Simulation summary

reaction Ni(iPr-amd)2* + H* → Ni(iPr-amd)* + HiPr-amd* on Ni/Si-terminated NiSi(010) (axes b < a < c), HiPr-amd: N,N'-diisopropylacetamidine, iPr-amd: N,N'-diisopropylacetamidinate | harmonic transition-state theory on r²SCAN+rVV10//rev-vdW-DF2 (remark: the same calculation in rev-vdW-DF2 missed its lab check on barriers; the barrier may be far too high, as the path may not begin at the reactant's lowest pose; only an estimate, as no saddle converged) | log10 of the reverse reaction rate per site in s⁻¹ at unit coverages and 300 °C -19.5
CuI(ads) → Cu(ads) + I(ads) on Al-terminated θ-CuAl<sub>2</sub>(001) with 6.2 co-adsorbed C<sub>2</sub>H<sub>5</sub> per nm² present beforehand, 1.46 nm² cell | harmonic transition-state theory on RPBE//rev-vdW-DF2 (remark: the surface itself rearranges; the layer rearranges into a lower form than its reference; an adsorbed atom has sunk below the surface; the layer has a lower arrangement that the search missed; the barrier may be too high, as the path starts above the reactants' lowest state; the saddle has no imaginary mode on a rigid slab) | log10 of the reverse reaction rate per site in s⁻¹ at unit coverages and 300 °C 6.4